DFT results

Compound, Case, Theory, Remark, Result
Pca2_1 Hf0.5Zr0.5O2 (101) slab in vacuum (12 cation layers), "polarized along c, alternating planes of hafnium and zirconium, F⁻ attached to the positive face and fluorine substituted for oxygen on the negative face, 1 of each per 37 Å²", r²SCAN+rVV10, not checked against measurements, "effective coordination number in cation layer 1, counted from the positively polarized surface 5.1; effective coordination number in cation layer 2, counted from the positively polarized surface 6.6; effective coordination number in cation layer 3, counted from the positively polarized surface 6.8; effective coordination number in cation layer 4, counted from the positively polarized surface 6.7; effective coordination number in cation layer 5, counted from the positively polarized surface 6.8; effective coordination number in cation layer 6, counted from the positively polarized surface 6.8"
(100)-oriented freestanding β-Ga2O3 (C2/m) film 6 cation layers thick, "indexed on a 12.2 × 3.0 × 5.8 Å cell, 2×1 cell, with 1 × (O replaced by 2 F) on each face per 35 Å² cell", r²SCAN+rVV10, not checked against measurements, ECoN in cation layer 1 from the surface (mean of both sides) 4.3; ECoN in cation layer 2 from the surface (mean of both sides) 4.9; ECoN in cation layer 3 from the surface (mean of both sides) 4.9
a free-standing (101) film of 8 cation layers cut from polar orthorhombic (Pca21) HfO2, "polar axis c, in-plane lattice relaxed, with areas as cut, bare, faces named by its polarization as cut", r²SCAN+rVV10, "not checked against measurements; the film left that phase as it relaxed, and what it became depends on the search", "effective coordination number in cation layer 1, counted from the positively polarized surface 5.1; effective coordination number in cation layer 2, counted from the positively polarized surface 6.9; effective coordination number in cation layer 3, counted from the positively polarized surface 6.7; effective coordination number in cation layer 4, counted from the positively polarized surface 6.8; effective coordination number in cation layer 5, counted from the positively polarized surface 6.8; effective coordination number in cation layer 6, counted from the positively polarized surface 6.7"
a free-standing (010) film of 7 cation layers cut from polar orthorhombic (Pca21) ZrO2, "polar axis c, bare", r²SCAN+rVV10, not checked against measurements, "effective coordination number in cation layer 1, counted from the surface with the higher vacuum level 4.9; effective coordination number in cation layer 2, counted from the surface with the higher vacuum level 6.3; effective coordination number in cation layer 3, counted from the surface with the higher vacuum level 6.2; effective coordination number in cation layer 4, counted from the surface with the higher vacuum level 6.8; effective coordination number in cation layer 5, counted from the surface with the higher vacuum level 6.8; effective coordination number in cation layer 6, counted from the surface with the higher vacuum level 6.8"
a free-standing (10-10) film of 8 cation layers cut from wurtzite (P63mc) GaN, bare, r²SCAN+rVV10, not checked against measurements, ECoN in cation layer 1 from the surface (mean of both sides) 3.4; ECoN in cation layer 2 from the surface (mean of both sides) 4.0; ECoN in cation layer 3 from the surface (mean of both sides) 4.0; ECoN in cation layer 4 from the surface (mean of both sides) 4.0
freestanding (101)-oriented rutile GeO2 (P42/mnm) film 4 cation layers thick, pristine surface, r²SCAN+rVV10, not checked against measurements, ECoN in cation layer 1 from the surface (mean of both sides) 4.1; ECoN in cation layer 2 from the surface (mean of both sides) 6.0
unsupported (110) nanosheet of 6 cation layers taken from cubic rock-salt AlN (Fm-3m), pristine surface, r²SCAN+rVV10, not checked against measurements, ECoN in cation layer 1 from the surface (mean of both sides) 3.9; ECoN in cation layer 2 from the surface (mean of both sides) 5.7; ECoN in cation layer 3 from the surface (mean of both sides) 5.9
freestanding (101)-oriented rutile TiO2 (P42/mnm) film 6 cation layers thick, "2×1 in-plane cell, uptake of 5 HF per face per 50 Å²", r²SCAN+rVV10, not checked against measurements, ECoN in cation layer 1 from the surface (mean of both sides) 5.5; ECoN in cation layer 2 from the surface (mean of both sides) 5.9; ECoN in cation layer 3 from the surface (mean of both sides) 5.9